cubic CaPo in Fm-3m by r2SCAN => bulk modulus B 35 GPa